{"formula": "Yb₄O₄Se₃", "sg": "C2/m", "xc": "DFT (r2SCAN)", "plasma frequency [eV]": 3.45, "rms Fermi velocity [×10⁵ m/s]": 2.42, "resistivity times mean free path [×10⁻¹⁶ Ω m²]": 24.7, "lowest plasma frequency [eV]": 0.68, "highest plasma frequency [eV]": 5.71, "resistivity times mean free path along best axis [×10⁻¹⁶ Ω m²]": 11.3}
{"formula": "InPt₂Sc₆", "sg": "Immm", "xc": "DFT (r2SCAN)", "plasma frequency [eV]": 1.36, "rms Fermi velocity [×10⁵ m/s]": 1.37, "resistivity times mean free path [×10⁻¹⁶ Ω m²]": 40.4, "lowest plasma frequency [eV]": 1.28, "highest plasma frequency [eV]": 1.39, "resistivity times mean free path along best axis [×10⁻¹⁶ Ω m²]": 38.4}
{"formula": "Al₂ZnAg", "sg": "R3m", "xc": "DFT (r2SCAN)", "plasma frequency [eV]": 6.93, "rms Fermi velocity [×10⁵ m/s]": 12.2, "resistivity times mean free path [×10⁻¹⁶ Ω m²]": 13.2, "lowest plasma frequency [eV]": 6.73, "highest plasma frequency [eV]": 7.03, "resistivity times mean free path along best axis [×10⁻¹⁶ Ω m²]": 13.1}
{"formula": "Cu₆Y₂La", "sg": "P6/mmm", "xc": "DFT (r2SCAN)", "plasma frequency [eV]": 4.93, "rms Fermi velocity [×10⁵ m/s]": 5.27, "resistivity times mean free path [×10⁻¹⁶ Ω m²]": 11.7, "lowest plasma frequency [eV]": 4.34, "highest plasma frequency [eV]": 5.19, "resistivity times mean free path along best axis [×10⁻¹⁶ Ω m²]": 11.1}
{"formula": "B2 ZrRu", "sg": "Pm-3m", "xc": "DFT (r2SCAN)", "plasma frequency [eV]": 4.85, "rms Fermi velocity [×10⁵ m/s]": 8.11, "resistivity times mean free path [×10⁻¹⁶ Ω m²]": 17.4}
{"formula": "Cu₅Sc₄La", "sg": "P4/mmm", "xc": "DFT (r2SCAN)", "plasma frequency [eV]": 4.71, "rms Fermi velocity [×10⁵ m/s]": 5.01, "resistivity times mean free path [×10⁻¹⁶ Ω m²]": 11.4, "lowest plasma frequency [eV]": 3.07, "highest plasma frequency [eV]": 5.35, "resistivity times mean free path along best axis [×10⁻¹⁶ Ω m²]": 9.06}
{"formula": "Al₂AuY₃", "sg": "P4/mmm", "xc": "DFT (r2SCAN)", "plasma frequency [eV]": 3.46, "rms Fermi velocity [×10⁵ m/s]": 4.31, "resistivity times mean free path [×10⁻¹⁶ Ω m²]": 19.6, "lowest plasma frequency [eV]": 3.35, "highest plasma frequency [eV]": 3.65, "resistivity times mean free path along best axis [×10⁻¹⁶ Ω m²]": 15.9}
{"formula": "Al₄CoLaSi₂", "sg": "P4/mmm", "xc": "DFT (r2SCAN)", "plasma frequency [eV]": 3.30, "rms Fermi velocity [×10⁵ m/s]": 5.92, "resistivity times mean free path [×10⁻¹⁶ Ω m²]": 28.7, "lowest plasma frequency [eV]": 2.89, "highest plasma frequency [eV]": 3.49, "resistivity times mean free path along best axis [×10⁻¹⁶ Ω m²]": 26.7}
{"formula": "ReBr₅", "sg": "P1̄", "xc": "r2SCAN+rVV10", "plasma frequency [eV]": 0.94, "rms Fermi velocity [×10⁵ m/s]": 1.38, "resistivity times mean free path [×10⁻¹⁶ Ω m²]": 83.7, "lowest plasma frequency [eV]": 0.78, "highest plasma frequency [eV]": 1.08, "resistivity times mean free path along best axis [×10⁻¹⁶ Ω m²]": 68.3}
{"formula": "NbZr₂C₃", "sg": "Pnma", "xc": "DFT (r2SCAN)", "plasma frequency [eV]": 4.47, "rms Fermi velocity [×10⁵ m/s]": 6.19, "resistivity times mean free path [×10⁻¹⁶ Ω m²]": 15.8, "lowest plasma frequency [eV]": 4.21, "highest plasma frequency [eV]": 4.75, "resistivity times mean free path along best axis [×10⁻¹⁶ Ω m²]": 14.0}
{"formula": "Sr2Pt5Cu5", "sg": "Pmmm", "xc": "DFT (r2SCAN)", "plasma frequency [eV]": 3.92, "rms Fermi velocity [×10⁵ m/s]": 5.66, "resistivity times mean free path [×10⁻¹⁶ Ω m²]": 19.1, "lowest plasma frequency [eV]": 3.62, "highest plasma frequency [eV]": 4.38, "resistivity times mean free path along best axis [×10⁻¹⁶ Ω m²]": 17.2}
{"formula": "BiCu₂Pd₅", "sg": "I4/mmm", "xc": "DFT (r2SCAN)", "plasma frequency [eV]": 4.19, "rms Fermi velocity [×10⁵ m/s]": 4.31, "resistivity times mean free path [×10⁻¹⁶ Ω m²]": 13.1, "lowest plasma frequency [eV]": 4.05, "highest plasma frequency [eV]": 4.47, "resistivity times mean free path along best axis [×10⁻¹⁶ Ω m²]": 11.7}